Computed values

interstitial H near the interfaces of ZrO2 over SiO2 on Si(001), 6.5 Å into the Si from interface 1, the upper (001) face of Si against SiO2, bonded to 2 Si at charge +1, bonded to 1 Si at charge -1
functional: TASK
remark: one site in one model; a metastable level in HSE06; its depth differs with its charge; the same calculation in HSE06 missed its lab check
thermodynamic transition level ε(+1/0) relative to the Si valence band maximum: 0.71 eV

amorphous In-Ga-Zn-O (In:Ga:Zn = 2:1:1), In atom (bonded to 6 O at 2.08 to 2.26 Å), defect-free, quenched sample 2
functional: HSE06 on r²SCAN geometries
remark: such values missed their lab check, which had only other elements; a learned potential made the glass
quadrupole coupling constant C_Q of ¹¹⁵In: 196 MHz

thermal ALD growth of RuSi by alternating exposure of Ru/Si-terminated CsCl-type RuSi(110) to RuH2(PF3)4 and then SiH2I2, doses: 10 Pa for 2 s then 100 Pa for 10 s, with 5 s purges
functional: a mean-field microkinetic model on optB88-vdW//rev-vdW-DF2 (worse than guessing on published processes)
remark: this model missed its lab check; growth from the precursor alone may be false; some by-products' volatility is assumed; self-limited growth, off the film's composition; growth that counts as self-limited may still rise with the dose
net per-cycle Ru growth at 300 °C: 5.0 atoms/nm²
net per-cycle Si growth at 300 °C: 7.5 atoms/nm²

intrinsic stacking fault on the (111) plane of an fcc Ag0.833Zn0.167 random solid solution, without segregation
functional: RPBE on r²SCAN geometries
remark: the same calculation in r2SCAN missed its lab check
areal fault energy: 5.5 mJ/m²

the reaction AlH(acac)* → Al(acac)* + H* on Al-terminated RuAl(100), acac: acetylacetonate
functional: harmonic transition-state theory on rev-vdW-DF2
remark: this method missed its lab check on barriers
log10 of the forward rate coefficient in s⁻¹ at 200 °C: 1.7
log10 of the forward rate coefficient in s⁻¹ at 300 °C: 3.8
log10 of the forward rate coefficient in s⁻¹ at 400 °C: 5.3
log10 of the reverse reaction rate per site in s⁻¹ at unit coverages and 300 °C: 8.5

reaction Ni(dmap)* → Ni(CH3N(CH3)CH2C(CH3)O)* + H* on Ni/Si-terminated NiSi(111), dmap: 1-dimethylamino-2-propoxide
functional: harmonic transition-state theory on RPBE//rev-vdW-DF2
remark: the barrier may be too low, as DFT didn't follow the whole path
log10 of the forward rate coefficient in s⁻¹ at 200 °C: -6.0
log10 of the forward rate coefficient in s⁻¹ at 300 °C: -2.6
log10 of the forward rate coefficient in s⁻¹ at 400 °C: -0.2
log10 of the reverse reaction rate per site in s⁻¹ at unit coverages and 300 °C: 1.4

third intermediate in the aqueous cleavage of the Si-N bond of Si(NHSiH3)F2-NHSiH3 (a cluster model of silicon nitride) by F⁻, 3 further explicit waters, etchant at 1 mol/L, associative path; at this point: adduct
functional: B3LYP-D4/C-PCM
internuclear distance of the scissile Si–N bond to the leaving group: 2.062 Å
Si–O distance to the incoming group: 1.752 Å
∠(new ligand–central atom–leaving group): 89 degrees

α-AlF3(01-12) at its sixfold site, ligand transfer F* + CCl4 → Cl* + CFCl3, which hands Cl to a top Al atom (originally bonded to 6 F), 1.92 nm² cell
functional: RPBE//r²SCAN+rVV10
remark: r2SCAN+rVV10 missed its lab check on barriers; a higher saddle may lie on the way; the barrier may be largely the molecule's release from another site; the saddle may be that of another motion
E_a from the adsorbed state: 0.60 eV
transition-state energy vs. reactants at infinite separation: 0.99 eV
E_TS − E_intermediate for the reverse step: 0.57 eV
overall activation barrier including product desorption (maximum energy increase from any state to a subsequent one): 0.99 eV

unsupported 5-cation-layer Hf0.5Zr0.5O2 (111) slab cleaved from the monoclinic P21/c phase, Hf and Zr in alternate planes, with 2 H2O taken up on each face per 49 Å² cell
functional: one-shot HSE06 on r²SCAN+rVV10 orbitals and geometries
remark: this method missed its lab check; sensitive to the arrangement of H; the k-mesh can miss a band edge
ionisation energy I from bulk E_v at the face with higher E_vac: 7.60 eV
ionisation potential from the bulk valence band maximum at the lower-vacuum-level face: 7.57 eV

polar orthorhombic (Pca21) HfO2 with Zr on 25% of the cation sites, stress-free, one quasi-random Hf24Zr8O64 cell
functional: r²SCAN+rVV10
average AIM (Bader) charge of Zr: 2.69 e
average AIM (Bader) charge of Hf: 2.73 e
average AIM (Bader) charge of O: -1.36 e

amorphous In-Ga-Zn-O (In:Ga:Zn = 3:1:1), 11 non-hydroxyl O atoms (those within 4 Å of the defect) at interstitial H (charge -1; as a hydroxyl; nearest metals Ga at 2.5 Å, In at 2.7 Å, In at 3.0 Å, In at 3.0 Å and In at 3.3 Å)
functional: r2SCAN
remark: not checked against measurements; a learned potential made the glass; it may ionize in a larger cell; metals trap two of the electrons, and in HSE06 such forms are almost never as stable as charge +1; includes a lasting rearrangement of the glass; without the cell's charged background, about 0.2 eV higher per unit of positive charge
mean initial-state O 1s core-level shift (CLS) in binding energy vs. the same atoms without the defect: -0.18 eV

gas-phase reaction Te(NEtMe)2 → Te(NHMe)(NEtMe) + C2H4
functional: ωB97M(2)//PBE0-D3(BJ)
remark: not checked against measurements
ΔH‡ (298 K), one step: 267.1 kJ mol⁻¹

the gas-phase dissociative electron attachment e⁻ + TaF5(OMe2) → TaF4(OMe2)⁻ (as loosely held pieces) + F
functional: B2GP-PLYP-D3(BJ)//ωB97X-D3(BJ)
remark: not checked against measurements
thermochemical onset at 0 K: 5.07 eV

the reaction Al(C2H5)Cl* → Al(C2H5)* + Cl* on Al/Rh-terminated RhAl(110)
functional: harmonic transition-state theory on rev-vdW-DF2
remark: this method missed its lab check on barriers
log10 of the forward rate coefficient in s⁻¹ at 200 °C: 11.9
log10 of the forward rate coefficient in s⁻¹ at 300 °C: 12.0
log10 of the forward rate coefficient in s⁻¹ at 400 °C: 12.2
log10 of the reverse reaction rate per site in s⁻¹ at unit coverages and 300 °C: 11.9

gaseous BaCl2⁻, doublet, anion of: barium dichloride
functional: ωB97X-D3(BJ)
center–ligand internuclear distance R(Ba–Cl): 2.785 Å
Cl-Ba-Cl bond angle: 118 degrees

BaAg5 (P6/mmm)
functional: LAK
remark: not checked against measurements
resistivity–mean free path product for transport along a, constant-λ approximation: 22.7 ×10⁻¹⁶ Ω m²
product of bulk resistivity and electron mean free path for current along c, with constant mean free path: 8.98 ×10⁻¹⁶ Ω m²
(ρ₀λ)_avg, average over transport directions, constant mean free path: 15.0 ×10⁻¹⁶ Ω m²

(10-10) face of AlN with all outermost Al singly NH2-terminated and all outermost N singly H-terminated, reaction N-AlMe2* + H → N-AlMe(CH2)* + H2 (hydrogen abstraction by a radical; following N-H* + AlMe3 → N-AlMe2* + CH4; the grafted Al is bonded to one N and one NH2 of the surface), 0.93 nm² cell
functional: r²SCAN+rVV10
highest occupied orbital energy E_HOMO of the reacted slab (vacuum level at zero, any gaseous product desorbed): -5.35 eV
lowest unoccupied eigenvalue of the final-state slab (E_vac = 0, any gas-phase product removed): -2.52 eV
outward dipole moment change Δμ per cell after the reaction step, relative to the surface before it, excluding any gas-phase product: 0.01 e Å

a shorted capacitor of tetragonal (P4mm) PbZr0.5Ti0.5O3 (001) between VO2-ended SrVO3(001) electrodes, 17 cation planes thick, ending in PbO, ordered alloy, cubic perovskite SrVO3 strained to fit the film, abrupt single-domain model, at the interface that the polarization points away from
functional: r²SCAN+rVV10
remark: not checked against measurements
interface distance d from the film's terminal cations to the electrode's first atomic layer: 2.16 Å
electrode rumpling (first atomic layer): 0.14 Å
QTAIM charge per unit area on the closer half of the electrode: 0.34 e/nm²
average Bader charge of the film's outermost O atoms: -1.10 e
Δz_max of the film's O beyond its outermost cations: 0.36 Å

elementary step MoBr3* + * → MoBr2* + Br* on Mo3Si(110) with Si termination
functional: harmonic transition-state theory on RPBE//rev-vdW-DF2
log10 of the forward rate coefficient in s⁻¹ at 200 °C: 11.2
log10 of the forward rate coefficient in s⁻¹ at 300 °C: 11.4
log10 of the forward rate coefficient in s⁻¹ at 400 °C: 11.6
log10 of the reverse reaction rate per site in s⁻¹ at unit coverages and 300 °C: 10.5

Au2 Sr1 (Imma), r2SCAN structure, axes a < b < c
functional: PBEsol + Boltzmann transport with a constant mean free path
remark: the same calculation in r2SCAN missed its lab check
initial slope dρ_H/dB of the ordinary Hall resistivity for B ∥ a at 295 K (negative if electron-like): -3.90 ×10⁻¹⁰ m³/C
ordinary Hall coefficient R_0 at 295 K in a weak field parallel to b (negative for electron-like carriers): -2.00 ×10⁻¹⁰ m³/C
normal Hall coefficient at 295 K in a weak magnetic field parallel to c (negative for n-type conduction): -3.61 ×10⁻¹⁰ m³/C
295 K ordinary Hall coeff. (low field, avg. over directions, − for electrons, + for holes): -3.17 ×10⁻¹⁰ m³/C

the gas-phase abstraction SiH3I + H → SiH3 + HI
functional: CCSD(T)//ωB97X-D3(BJ)
ΔH_rxn at 298 K: 10.6 kJ mol⁻¹

α-cristobalite SiO2(101) with 4.9 Q³ silanols/nm², Al atom (in C4H10AlO4; bonded to O and C, and to 2 O of the surface) of the adsorbed product of the step O-AlMe(OiPr)* + O3 → O-Al(OiPr)(CH2-OOOH)* (earlier: AlMe2(OiPr) monomer binds at O-H and loses Me as CH4), coverage 0.61 per nm²
functional: r²SCAN+rVV10
remark: the product may have lower forms
bond length d(Al-O): 1.73 Å
bond length d(Al-C): 1.99 Å
shortest Al–O_surf bond distance: 1.72 Å
maximum bond length r_max(Al–O_surf): 1.89 Å
z − z(top heavy atom of the adsorbate-free surface): 0.8 Å

gas-phase reaction Ti(OiPr)4 → Ti(OiPr)3 + OiPr
functional: a collision-limit estimate on PBE0-D3(BJ)
remark: not checked against measurements
common logarithm of an upper bound on the high-pressure-limit rate constant in s⁻¹ at 200 °C: -20.9
common logarithm of an upper bound on the high-pressure-limit rate constant in s⁻¹ at 300 °C: -13.4
common logarithm of an upper bound on the high-pressure-limit rate constant in s⁻¹ at 400 °C: -8.0

cubic zinc sulfide, (H_i–V_S) defect complex, in its lowest form at each charge
functional: HSE06
remark: not checked against measurements
(+/−) charge transition level above the VBM: 2.60 eV
pressure coefficient of ε(+1/-1) − E_V: -43 meV/GPa
pressure dependence of the (+1/-1) level depth below E_C, d(E_C − E_T)/dP: 106 meV/GPa

reaction of adsorbed cyclo[CCHCH2CH(O)CHCH] with adsorbed O to adsorbed cyclo[CCHCHCH(O)CHCH] and OH on Ru(10-15)
functional: r²SCAN+rVV10//rev-vdW-DF2
remark: the same calculation in rev-vdW-DF2 missed its lab check
activation energy relative to the separately adsorbed reactants: 1.88 eV

aqueous oxidation of the Si-H bond of Si(SiH3)(CH3)(OH)-H (a cluster model of silicon with carbon) by peracetic acid, 3 further explicit waters, etchant at 1 mol/L, multistep oxidation
functional: PBE0-D3(BJ)/SMD//B3LYP-D4
remark: this method missed its lab check; a lower path may exist
activation free energy at 25 °C (largest rise from the reactants or any earlier minimum): 103.5 kJ mol⁻¹
log10 of the Eyring rate constant per bond (s⁻¹) at 25 °C and 1 M etchant: -5.3

gaseous FeF(CO)2⁺, quintet, cation of: dicarbonylfluoroiron
functional: ωB97X-D3(BJ)
zero point energy (ZPE): 0.453 eV
min. harmonic vib. freq.: 39 1/cm
maximum harmonic vibrational wavenumber: 2359 1/cm

free-standing (001) slab of polar orthorhombic (Pca21) HfO2 with 6 cation layers, polar axis c, 1×2 cell, with 2 × (OH⁻ added on the positive face and H⁺ added on the negative face), doped with 1 N for O and 1 F for O per 52 Å² cell, dopants in the outermost cation layer at the polarization's negative face
functional: r²SCAN on r²SCAN+rVV10 geometries
remark: not checked against measurements
solution energy (taking up HF and NH3 and giving off H2O): 0.137 eV per N

low-density a-InGaZnO4 (5.24 g/cm³) with interstitial H, 168-atom sample no. 5
functional: r2SCAN
remark: a learned potential made the glass; not checked against measurements; the RPA puts such levels lower in energy
thermodynamic transition level (+1/-1) below E_C (most favorable site per charge state, only hydride configurations at q = -1): -0.87 eV
E_C − ε(+1/-1) with each charge state at its lowest-energy site: -0.63 eV

clean α-Al2O3(0001), surface O atom (bonded to 2 Al, and to W of the adsorbate; 0.6 Å above the adsorbate-free surface's top heavy atom) beside intact adsorbed WF6, coverage 0.73 per nm²
functional: HSE06 ΔSCF on r²SCAN+rVV10 geometries
remark: its lab check passed, but had no case like this; partly dissociated, with a bond stretched by over 18%; at best metastable, as a reacted form is lower; a bond of the surface opens; less sure, as electrons probably drifted into a level that the hole pulls down
BE(O 1s) relative to E_vac of the surface prior to adsorption (single-line experimental calibration): 537.25 eV
ΔE_B(O 1s) relative to the substrate line: 2.02 eV

formation of MoF5* and NH3* from Mo(NH3)F5* on the Mo/N-terminated (001) facet of β-phase Mo2N
functional: RPBE//rev-vdW-DF2
remark: this method puts whole depositions too far uphill; the program warned about an electronic state
ΔE_rxn (species adsorbed separately): -1.64 eV

gaseous InCl(NEtMe), name: chloro(ethylmethylamido)indium
functional: ωB97X-D3(BJ)
zero point energy (ZPE): 2.963 eV